Simulation summary

adsorbed N2O on chd-precovered (1.9 nm⁻²) Ru(0001), 1.59 nm² cell, chd: 1,3-cyclohexadiene
functional: rev-vdW-DF2
shortest bond from adsorbate N to surface Ru: 2.00 Å
shortest bond from adsorbate O to surface Ru: 2.10 Å
N-N bond length within the adsorbate: 1.37 Å
N-O bond length within the adsorbate: 1.39 Å